Q: What does HSE06 + Boltzmann transport with a constant mean free path give for Sn₄Zr₅ (P6₃/mcm, hexagonal) (r2SCAN-optimized geometry) (remark: not checked against measurements)?
A: The transverse orbital magnetoresistance Δρ/ρ (averaged over three axes, with field times mean free path at 100 T nm) is 5.0 %, the transverse orbital magnetoresistance Δρ/ρ (averaged over three axes, with field times mean free path at 1000 T nm) is 91 %, the longitudinal orbital magnetoresistance Δρ/ρ (averaged over three axes, with field times mean free path at 100 T nm) is 2.0 % and the longitudinal orbital magnetoresistance Δρ/ρ (averaged over three axes, with field times mean free path at 1000 T nm) is 25 %.

Q: What does HSE06 + Boltzmann transport with a constant mean free path give for NbSnS₂ (P6₃/mmc, hexagonal) (r2SCAN-optimized geometry) (remark: not checked against measurements)?
A: The transverse orbital magnetoresistance Δρ/ρ (averaged over three axes, with field times mean free path at 100 T nm) is 1.5 %, the transverse orbital magnetoresistance Δρ/ρ (averaged over three axes, with field times mean free path at 1000 T nm) is 25 %, the longitudinal orbital magnetoresistance Δρ/ρ (averaged over three axes, with field times mean free path at 100 T nm) is 0.60 % and the longitudinal orbital magnetoresistance Δρ/ρ (averaged over three axes, with field times mean free path at 1000 T nm) is 4.3 %.

Q: What does r2SCAN + Boltzmann transport with a constant mean free path give for Ga₂Ni₆Y₃ (Im3̄m, cubic) (r2SCAN-optimized geometry) (remark: not checked against measurements)?
A: The transverse orbital magnetoresistance Δρ/ρ (averaged over three axes, with field times mean free path at 100 T nm) is 4.7 %, the transverse orbital magnetoresistance Δρ/ρ (averaged over three axes, with field times mean free path at 1000 T nm) is 96 %, the longitudinal orbital magnetoresistance Δρ/ρ (averaged over three axes, with field times mean free path at 100 T nm) is 2.5 % and the longitudinal orbital magnetoresistance Δρ/ρ (averaged over three axes, with field times mean free path at 1000 T nm) is 31 %.

Q: What does r2SCAN + Boltzmann transport with a constant mean free path give for Pb₃Ba₅ (I4/mcm, tetragonal) (r2SCAN-optimized geometry) (remark: not checked against measurements; the structure isn't fully relaxed; its Fermi surface is small, so slight doping could change this greatly)?
A: The transverse orbital magnetoresistance Δρ/ρ (averaged over three axes, with field times mean free path at 100 T nm) is 1.8 %, the transverse orbital magnetoresistance Δρ/ρ (averaged over three axes, with field times mean free path at 1000 T nm) is 95 %, the longitudinal orbital magnetoresistance Δρ/ρ (averaged over three axes, with field times mean free path at 100 T nm) is 0.15 % and the longitudinal orbital magnetoresistance Δρ/ρ (averaged over three axes, with field times mean free path at 1000 T nm) is 2.2 %.

Q: What does r2SCAN + Boltzmann transport with a constant mean free path give for MoYC₂ (Pnma, orthorhombic) (r2SCAN-optimized geometry with lattice parameters b < a < c) (remark: not checked against measurements)?
A: The transverse orbital magnetoresistance Δρ/ρ (averaged over three axes, with field times mean free path at 100 T nm) is 2.2 %, the transverse orbital magnetoresistance Δρ/ρ (averaged over three axes, with field times mean free path at 1000 T nm) is 60 %, the longitudinal orbital magnetoresistance Δρ/ρ (averaged over three axes, with field times mean free path at 100 T nm) is 0.89 % and the longitudinal orbital magnetoresistance Δρ/ρ (averaged over three axes, with field times mean free path at 1000 T nm) is 19 %.

Q: What does r2SCAN + Boltzmann transport with a constant mean free path give for Lu2Ni2In (Cmmm) (r2SCAN structure, axes c < a < b) (remark: not checked against measurements)?
A: The transverse orbital magnetoresistance Δρ/ρ (averaged over three axes, with field times mean free path at 100 T nm) is 2.0 %, the transverse orbital magnetoresistance Δρ/ρ (averaged over three axes, with field times mean free path at 1000 T nm) is 48 %, the longitudinal orbital magnetoresistance Δρ/ρ (averaged over three axes, with field times mean free path at 100 T nm) is 0.76 % and the longitudinal orbital magnetoresistance Δρ/ρ (averaged over three axes, with field times mean free path at 1000 T nm) is 15 %.

Q: What does LAK + Boltzmann transport with a constant mean free path give for Sn₂Cu₂La (P4/nmm, tetragonal) (r2SCAN-optimized geometry) (remark: not checked against measurements)?
A: The transverse orbital magnetoresistance Δρ/ρ (averaged over three axes, with field times mean free path at 100 T nm) is 4.0 %, the transverse orbital magnetoresistance Δρ/ρ (averaged over three axes, with field times mean free path at 1000 T nm) is 69 %, the longitudinal orbital magnetoresistance Δρ/ρ (averaged over three axes, with field times mean free path at 100 T nm) is 2.2 % and the longitudinal orbital magnetoresistance Δρ/ρ (averaged over three axes, with field times mean free path at 1000 T nm) is 32 %.

Q: What does r2SCAN with spin–orbit coupling + Boltzmann transport with a constant mean free path give for B2 MgLa (Pm3̄m, cubic) (r2SCAN-optimized geometry) (remark: not checked against measurements)?
A: The transverse orbital magnetoresistance Δρ/ρ (averaged over three axes, with field times mean free path at 100 T nm) is 0.43 %, the transverse orbital magnetoresistance Δρ/ρ (averaged over three axes, with field times mean free path at 1000 T nm) is 11 %, the longitudinal orbital magnetoresistance Δρ/ρ (averaged over three axes, with field times mean free path at 100 T nm) is 0.27 % and the longitudinal orbital magnetoresistance Δρ/ρ (averaged over three axes, with field times mean free path at 1000 T nm) is 7.7 %.

Q: What does r2SCAN with spin–orbit coupling + Boltzmann transport with a constant mean free path give for Y₄C₅ (Pbam, orthorhombic) (r²SCAN geometry, c < a < b setting) (remark: not checked against measurements)?
A: The transverse orbital magnetoresistance Δρ/ρ (averaged over three axes, with field times mean free path at 100 T nm) is 2.1 %, the transverse orbital magnetoresistance Δρ/ρ (averaged over three axes, with field times mean free path at 1000 T nm) is 40 %, the longitudinal orbital magnetoresistance Δρ/ρ (averaged over three axes, with field times mean free path at 100 T nm) is 0.55 % and the longitudinal orbital magnetoresistance Δρ/ρ (averaged over three axes, with field times mean free path at 1000 T nm) is 11 %.

Task: estimate the PBEsol + Boltzmann transport with a constant mean free path result for Sr2Au6Ga3 (R-3c) (r2SCAN structure) (remark: not checked against measurements).
Answer: transverse orbital magnetoresistance Δρ/ρ (averaged over three axes, with field times mean free path at 100 T nm) 5.4 %, transverse orbital magnetoresistance Δρ/ρ (averaged over three axes, with field times mean free path at 1000 T nm) 110 %, longitudinal orbital magnetoresistance Δρ/ρ (averaged over three axes, with field times mean free path at 100 T nm) 3.0 % and longitudinal orbital magnetoresistance Δρ/ρ (averaged over three axes, with field times mean free path at 1000 T nm) 41 %

Task: estimate the HSE06 + Boltzmann transport with a constant mean free path result for C11b PdZr₂ (r2SCAN-optimized geometry) (remark: not checked against measurements).
Answer: transverse orbital magnetoresistance Δρ/ρ (averaged over three axes, with field times mean free path at 100 T nm) 0.56 %, transverse orbital magnetoresistance Δρ/ρ (averaged over three axes, with field times mean free path at 1000 T nm) 24 %, longitudinal orbital magnetoresistance Δρ/ρ (averaged over three axes, with field times mean free path at 100 T nm) 0.29 % and longitudinal orbital magnetoresistance Δρ/ρ (averaged over three axes, with field times mean free path at 1000 T nm) 12 %

Q: What does LAK + Boltzmann transport with a constant mean free path give for Ta₆S (P1̄, triclinic) (crystal structure from r2SCAN, cell edges a, c, b in order of increasing length) (remark: not checked against measurements)?
A: The transverse orbital magnetoresistance Δρ/ρ (averaged over three axes, with field times mean free path at 100 T nm) is 4.2 %, the transverse orbital magnetoresistance Δρ/ρ (averaged over three axes, with field times mean free path at 1000 T nm) is 110 %, the longitudinal orbital magnetoresistance Δρ/ρ (averaged over three axes, with field times mean free path at 100 T nm) is 2.4 % and the longitudinal orbital magnetoresistance Δρ/ρ (averaged over three axes, with field times mean free path at 1000 T nm) is 43 %.

Q: What does LAK + Boltzmann transport with a constant mean free path give for RuZrSi (P6̄2m, hexagonal) (r2SCAN-optimized geometry) (remark: not checked against measurements)?
A: The transverse orbital magnetoresistance Δρ/ρ (averaged over three axes, with field times mean free path at 100 T nm) is 1.8 %, the transverse orbital magnetoresistance Δρ/ρ (averaged over three axes, with field times mean free path at 1000 T nm) is 56 %, the longitudinal orbital magnetoresistance Δρ/ρ (averaged over three axes, with field times mean free path at 100 T nm) is 0.70 % and the longitudinal orbital magnetoresistance Δρ/ρ (averaged over three axes, with field times mean free path at 1000 T nm) is 13 %.

Q: What does r2SCAN + Boltzmann transport with a constant mean free path give for Sn₃Pd (Cmce, orthorhombic) (r²SCAN geometry, b < c < a setting) (remark: not checked against measurements)?
A: The transverse orbital magnetoresistance Δρ/ρ (averaged over three axes, with field times mean free path at 100 T nm) is 5.2 %, the transverse orbital magnetoresistance Δρ/ρ (averaged over three axes, with field times mean free path at 1000 T nm) is 86 %, the longitudinal orbital magnetoresistance Δρ/ρ (averaged over three axes, with field times mean free path at 100 T nm) is 2.7 % and the longitudinal orbital magnetoresistance Δρ/ρ (averaged over three axes, with field times mean free path at 1000 T nm) is 30 %.

Q: What does PBEsol + Boltzmann transport with a constant mean free path give for PdTiGe (P6̄2m, hexagonal) (r2SCAN-optimized geometry) (remark: not checked against measurements)?
A: The transverse orbital magnetoresistance Δρ/ρ (averaged over three axes, with field times mean free path at 100 T nm) is 2.0 %, the transverse orbital magnetoresistance Δρ/ρ (averaged over three axes, with field times mean free path at 1000 T nm) is 74 %, the longitudinal orbital magnetoresistance Δρ/ρ (averaged over three axes, with field times mean free path at 100 T nm) is 0.70 % and the longitudinal orbital magnetoresistance Δρ/ρ (averaged over three axes, with field times mean free path at 1000 T nm) is 14 %.

Task: estimate the LAK + Boltzmann transport with a constant mean free path result for half-Heusler SnInLi (F4̄3m, cubic) (r2SCAN-optimized geometry) (remark: not checked against measurements; its Fermi surface is small, so slight doping could change this greatly).
Answer: transverse orbital magnetoresistance Δρ/ρ (averaged over three axes, with field times mean free path at 100 T nm) 16 %, transverse orbital magnetoresistance Δρ/ρ (averaged over three axes, with field times mean free path at 1000 T nm) 570 %, longitudinal orbital magnetoresistance Δρ/ρ (averaged over three axes, with field times mean free path at 100 T nm) 13 % and longitudinal orbital magnetoresistance Δρ/ρ (averaged over three axes, with field times mean free path at 1000 T nm) 170 %

Q: What does HSE06 + Boltzmann transport with a constant mean free path give for Mg₂BaSi₂ (I4/mmm, tetragonal) (r2SCAN-optimized geometry) (remark: not checked against measurements)?
A: The transverse orbital magnetoresistance Δρ/ρ (averaged over three axes, with field times mean free path at 100 T nm) is 3.4 %, the transverse orbital magnetoresistance Δρ/ρ (averaged over three axes, with field times mean free path at 1000 T nm) is 120 %, the longitudinal orbital magnetoresistance Δρ/ρ (averaged over three axes, with field times mean free path at 100 T nm) is 1.2 % and the longitudinal orbital magnetoresistance Δρ/ρ (averaged over three axes, with field times mean free path at 1000 T nm) is 13 %.

Q: What does HSE06 + Boltzmann transport with a constant mean free path give for Ga₄NiLu (Cmcm, orthorhombic) (crystal structure from r2SCAN, cell edges a, c, b in order of increasing length) (remark: not checked against measurements)?
A: The transverse orbital magnetoresistance Δρ/ρ (averaged over three axes, with field times mean free path at 100 T nm) is 2.7 %, the transverse orbital magnetoresistance Δρ/ρ (averaged over three axes, with field times mean free path at 1000 T nm) is 56 %, the longitudinal orbital magnetoresistance Δρ/ρ (averaged over three axes, with field times mean free path at 100 T nm) is 1.6 % and the longitudinal orbital magnetoresistance Δρ/ρ (averaged over three axes, with field times mean free path at 1000 T nm) is 26 %.

Task: estimate the r2SCAN + Boltzmann transport with a constant mean free path result for ZrMoSi (Pnma) (r2SCAN structure, axes b < a < c) (remark: not checked against measurements).
Answer: transverse orbital magnetoresistance Δρ/ρ (averaged over three axes, with field times mean free path at 100 T nm) 3.2 %, transverse orbital magnetoresistance Δρ/ρ (averaged over three axes, with field times mean free path at 1000 T nm) 80 %, longitudinal orbital magnetoresistance Δρ/ρ (averaged over three axes, with field times mean free path at 100 T nm) 1.3 % and longitudinal orbital magnetoresistance Δρ/ρ (averaged over three axes, with field times mean free path at 1000 T nm) 26 %

Q: What does PBEsol + Boltzmann transport with a constant mean free path give for CdPt₅P (P4/mmm, tetragonal) (r2SCAN-optimized geometry) (remark: not checked against measurements)?
A: The transverse orbital magnetoresistance Δρ/ρ (averaged over three axes, with field times mean free path at 100 T nm) is 1.4 %, the transverse orbital magnetoresistance Δρ/ρ (averaged over three axes, with field times mean free path at 1000 T nm) is 33 %, the longitudinal orbital magnetoresistance Δρ/ρ (averaged over three axes, with field times mean free path at 100 T nm) is 0.43 % and the longitudinal orbital magnetoresistance Δρ/ρ (averaged over three axes, with field times mean free path at 1000 T nm) is 13 %.

Task: estimate the LAK + Boltzmann transport with a constant mean free path result for Ga₃Ti₂ (P4/m, tetragonal) (r2SCAN-optimized geometry) (remark: not checked against measurements).
Answer: transverse orbital magnetoresistance Δρ/ρ (averaged over three axes, with field times mean free path at 100 T nm) 1.9 %, transverse orbital magnetoresistance Δρ/ρ (averaged over three axes, with field times mean free path at 1000 T nm) 55 %, longitudinal orbital magnetoresistance Δρ/ρ (averaged over three axes, with field times mean free path at 100 T nm) 0.70 % and longitudinal orbital magnetoresistance Δρ/ρ (averaged over three axes, with field times mean free path at 1000 T nm) 18 %

Q: What does LAK + Boltzmann transport with a constant mean free path give for antiperovskite InNi₃N (r2SCAN-optimized geometry) (remark: not checked against measurements)?
A: The transverse orbital magnetoresistance Δρ/ρ (averaged over three axes, with field times mean free path at 100 T nm) is 0.90 %, the transverse orbital magnetoresistance Δρ/ρ (averaged over three axes, with field times mean free path at 1000 T nm) is 55 %, the longitudinal orbital magnetoresistance Δρ/ρ (averaged over three axes, with field times mean free path at 100 T nm) is 0.38 % and the longitudinal orbital magnetoresistance Δρ/ρ (averaged over three axes, with field times mean free path at 1000 T nm) is 6.2 %.

Q: What does r2SCAN with spin–orbit coupling + Boltzmann transport with a constant mean free path give for RuScGe (P6̄2m, hexagonal) (r2SCAN-optimized geometry) (remark: not checked against measurements)?
A: The transverse orbital magnetoresistance Δρ/ρ (averaged over three axes, with field times mean free path at 100 T nm) is 0.89 %, the transverse orbital magnetoresistance Δρ/ρ (averaged over three axes, with field times mean free path at 1000 T nm) is 39 %, the longitudinal orbital magnetoresistance Δρ/ρ (averaged over three axes, with field times mean free path at 100 T nm) is 0.58 % and the longitudinal orbital magnetoresistance Δρ/ρ (averaged over three axes, with field times mean free path at 1000 T nm) is 20 %.

Q: What does r2SCAN with spin–orbit coupling + Boltzmann transport with a constant mean free path give for RhNbP (Pnma, orthorhombic) (r2SCAN-optimized geometry with lattice parameters b < a < c) (remark: not checked against measurements)?
A: The transverse orbital magnetoresistance Δρ/ρ (averaged over three axes, with field times mean free path at 100 T nm) is 3.2 %, the transverse orbital magnetoresistance Δρ/ρ (averaged over three axes, with field times mean free path at 1000 T nm) is 69 %, the longitudinal orbital magnetoresistance Δρ/ρ (averaged over three axes, with field times mean free path at 100 T nm) is 1.4 % and the longitudinal orbital magnetoresistance Δρ/ρ (averaged over three axes, with field times mean free path at 1000 T nm) is 27 %.

Task: estimate the r2SCAN + Boltzmann transport with a constant mean free path result for ZnPdSc (Cmcm, orthorhombic) (crystal structure from r2SCAN, cell edges a, c, b in order of increasing length) (remark: not checked against measurements).
Answer: transverse orbital magnetoresistance Δρ/ρ (averaged over three axes, with field times mean free path at 100 T nm) 2.3 %, transverse orbital magnetoresistance Δρ/ρ (averaged over three axes, with field times mean free path at 1000 T nm) 42 %, longitudinal orbital magnetoresistance Δρ/ρ (averaged over three axes, with field times mean free path at 100 T nm) 1.0 % and longitudinal orbital magnetoresistance Δρ/ρ (averaged over three axes, with field times mean free path at 1000 T nm) 20 %

Q: What does LAK + Boltzmann transport with a constant mean free path give for alpha-V₃S (r2SCAN-optimized geometry) (remark: not checked against measurements)?
A: The transverse orbital magnetoresistance Δρ/ρ (averaged over three axes, with field times mean free path at 100 T nm) is 1.6 %, the transverse orbital magnetoresistance Δρ/ρ (averaged over three axes, with field times mean free path at 1000 T nm) is 56 %, the longitudinal orbital magnetoresistance Δρ/ρ (averaged over three axes, with field times mean free path at 100 T nm) is 1.1 % and the longitudinal orbital magnetoresistance Δρ/ρ (averaged over three axes, with field times mean free path at 1000 T nm) is 40 %.

Q: What does PBEsol + Boltzmann transport with a constant mean free path give for C15 Ni₂Zr (r2SCAN-optimized geometry) (remark: not checked against measurements; the lattice has imaginary phonons at 295 K in one or more functionals)?
A: The transverse orbital magnetoresistance Δρ/ρ (averaged over three axes, with field times mean free path at 100 T nm) is 1.4 %, the transverse orbital magnetoresistance Δρ/ρ (averaged over three axes, with field times mean free path at 1000 T nm) is 44 %, the longitudinal orbital magnetoresistance Δρ/ρ (averaged over three axes, with field times mean free path at 100 T nm) is 0.74 % and the longitudinal orbital magnetoresistance Δρ/ρ (averaged over three axes, with field times mean free path at 1000 T nm) is 16 %.

Task: estimate the PBEsol + Boltzmann transport with a constant mean free path result for antiperovskite La3AlN (Pm-3m) (r2SCAN structure) (remark: not checked against measurements; without dispersion, so weakly bound layers or chains may lie too far apart).
Answer: transverse orbital magnetoresistance Δρ/ρ (averaged over three axes, with field times mean free path at 100 T nm) 1.3 %, transverse orbital magnetoresistance Δρ/ρ (averaged over three axes, with field times mean free path at 1000 T nm) 30 %, longitudinal orbital magnetoresistance Δρ/ρ (averaged over three axes, with field times mean free path at 100 T nm) 0.48 % and longitudinal orbital magnetoresistance Δρ/ρ (averaged over three axes, with field times mean free path at 1000 T nm) 6.7 %

Task: estimate the LAK + Boltzmann transport with a constant mean free path result for Ni₂ZrSi₂ (I4/mmm, tetragonal) (r2SCAN-optimized geometry) (remark: not checked against measurements).
Answer: transverse orbital magnetoresistance Δρ/ρ (averaged over three axes, with field times mean free path at 100 T nm) 0.75 %, transverse orbital magnetoresistance Δρ/ρ (averaged over three axes, with field times mean free path at 1000 T nm) 25 %, longitudinal orbital magnetoresistance Δρ/ρ (averaged over three axes, with field times mean free path at 100 T nm) 0.37 % and longitudinal orbital magnetoresistance Δρ/ρ (averaged over three axes, with field times mean free path at 1000 T nm) 16 %

Task: estimate the HSE06 + Boltzmann transport with a constant mean free path result for Li4Ba3Sn8 (C2/m) (r2SCAN structure, axes b < c < a) (remark: not checked against measurements).
Answer: transverse orbital magnetoresistance Δρ/ρ (averaged over three axes, with field times mean free path at 100 T nm) 2.6 %, transverse orbital magnetoresistance Δρ/ρ (averaged over three axes, with field times mean free path at 1000 T nm) 98 %, longitudinal orbital magnetoresistance Δρ/ρ (averaged over three axes, with field times mean free path at 100 T nm) 1.0 % and longitudinal orbital magnetoresistance Δρ/ρ (averaged over three axes, with field times mean free path at 1000 T nm) 20 %

Q: What does PBEsol + Boltzmann transport with a constant mean free path give for CuScSi (P6̄2m, hexagonal) (r2SCAN-optimized geometry) (remark: not checked against measurements)?
A: The transverse orbital magnetoresistance Δρ/ρ (averaged over three axes, with field times mean free path at 100 T nm) is 1.7 %, the transverse orbital magnetoresistance Δρ/ρ (averaged over three axes, with field times mean free path at 1000 T nm) is 54 %, the longitudinal orbital magnetoresistance Δρ/ρ (averaged over three axes, with field times mean free path at 100 T nm) is 0.65 % and the longitudinal orbital magnetoresistance Δρ/ρ (averaged over three axes, with field times mean free path at 1000 T nm) is 13 %.

Task: estimate the HSE06 + Boltzmann transport with a constant mean free path result for Cu₃AsS₄ (P4̄3m, cubic) (r2SCAN-optimized geometry) (remark: not checked against measurements).
Answer: transverse orbital magnetoresistance Δρ/ρ (averaged over three axes, with field times mean free path at 100 T nm) 2.8 %, transverse orbital magnetoresistance Δρ/ρ (averaged over three axes, with field times mean free path at 1000 T nm) 95 %, longitudinal orbital magnetoresistance Δρ/ρ (averaged over three axes, with field times mean free path at 100 T nm) 2.1 % and longitudinal orbital magnetoresistance Δρ/ρ (averaged over three axes, with field times mean free path at 1000 T nm) 25 %